Simulation summary

PBEsol ΔSCF on r2SCAN+rVV10 geometries predicts that a surface Ir atom (bonded to H and 9 Ir, and to Si of the adsorbate; 1.1 Å below the adsorbate-free surface's top heavy atom; one of 4 alike) beside reacted Si2H6 (split into HOSi (with O from the slab, on Ir), 4 × H (on Ir) and SiH (on Ir and O)) on Ir(111)-(2×2)-O (θ = 1/4, fcc sites) (surface coverage 0.98 nm⁻²) (remark: its lab check passed, but had no case like this; other products may be lower) has a core-level Ir 4f7/2 binding energy (from the Fermi level, calibrated to one measured line) of 60.68 eV and a core-level Ir 4f7/2 binding-energy shift (relative to the substrate's own line) of -0.13 eV.